Calculated properties

With HSE06 on r2SCAN geometries, we obtain for a Zn atom (bonded to 5 O; 2.54 Å from the defect) at an O vacancy holding two H (charge +2; as one H on metal and a hydroxyl; the missing O was bonded to 2 Ga and 1 Zn; nearest metals Ga at 1.8 Å, Zn at 1.9 Å, Ga at 2.4 Å, In at 2.8 Å and Zn at 3.6 Å) in a-InGaZnO4 obtained at a quenching rate of 270 K ps⁻¹ (remark: such values missed their lab check; a learned potential made the glass; includes a lasting rearrangement of the glass) a ⁶⁷Zn NQCC (C_Q) of -13.0 MHz. With HSE06 on r2SCAN geometries, we obtain for a Zn atom (bonded to 4 O; 3.80 Å from the defect) at interstitial H (charge -1; as H on metal; nearest metals Zn at 1.6 Å, Zn at 1.7 Å, Zn at 3.2 Å, Zn at 3.2 Å and Zn at 3.2 Å) in amorphous Ga-Zn-O with Ga:Zn = 1:5 (remark: such values missed their lab check; a learned potential made the glass; usually not the lowest form at this charge) a ⁶⁷Zn NQCC (C_Q) of 22.5 MHz. Calculations on a Zn atom (bonded to 4 O; 3.12 Å from the defect) at an O vacancy holding one H (charge -1; as H on metal; the missing O was bonded to 1 In, 1 Ga and 2 Zn; nearest metals In at 1.7 Å, In at 2.1 Å, Zn at 2.2 Å, Ga at 2.7 Å and Zn at 3.2 Å) in amorphous phase of In-Ga-Zn-O with 1:1:2 cation stoichiometry with LAK on r2SCAN geometries (remark: such values missed their lab check; a learned potential made the glass; metals trap two of the electrons, and in HSE06 such forms are almost never as stable as charge +1; includes a lasting rearrangement of the glass) yield a ⁶⁷Zn NQCC (C_Q) of -16.2 MHz. With DFT-r2SCAN, we obtain for a Zn atom (bonded to 4 O; to 3 O without the defect; 2.80 Å from the defect) at an O vacancy (charge +2; the missing O was bonded to 2 In and 2 Zn; nearest metals In at 1.6 Å, Zn at 2.8 Å, In at 2.8 Å, Zn at 3.2 Å and Zn at 3.2 Å) in amorphous In-Zn-O with In:Zn = 1:3 (remark: such values missed their lab check; a learned potential made the glass; includes a lasting rearrangement of the glass) a ⁶⁷Zn NQCC (C_Q) of 24.5 MHz and a quadrupolar asymmetry of 0.39. Calculations on a Zn atom (bonded to 4 O at 1.95 to 2.12 Å) in amorphous phase of In-Ga-Zn-O with 5:1:6 cation stoichiometry (quenched structure 2, no defects) with LAK on r2SCAN geometries (remark: such values missed their lab check; a learned potential made the glass) yield a ⁶⁷Zn NQCC (C_Q) of 23.7 MHz.